Simulation summary

| compound | symmetry | theory | remark | result | measured |
|---|---|---|---|---|---|
| tetragonal CsNb₁₉Sb₅Te₄ | P4mm | r²SCAN+rVV10 | - | mean atomic volume 25 A^3/atom | - |
| CsPd6S2 | P-3 | DFT-r2SCAN | - | bulk modulus 49 GPa | - |
| rhombohedral Li₃Ga₂N₃(0001) slab | R3̄m | DFT-r2SCAN | may be polar | specific surface energy 1.6 J/m² | - |
| Li53N18H | P3m1 | DFT-HSE06 | - | theoretical band-gap energy 2.4 eV | - |
| Na5InO4 | Pmmn | r²SCANh | - | E_f -1.6 eV atom⁻¹ | - |
| orthorhombic LiOH·H₂O | C222₁ | r²SCAN+rVV10 | - | E_f -1.4 eV atom⁻¹ | LiOH(H2O) (C2/m): formation enthalpy = -188.77 kcal/mol (single crystal, 298 K) |
| rhombohedral Tl₄ScIn₃Se₈ | R3̄m | r²SCAN+rVV10 | - | calculated density 7.20 g/cm^3; atomization energy per atom 3.53 eV atom⁻¹; Fermi-level density of states 0.013 per eV per atom | - |
| trigonal InSiSe₃ | P3̄1m | r²SCAN+rVV10 | - | mean atomic volume 25 A^3/atom | - |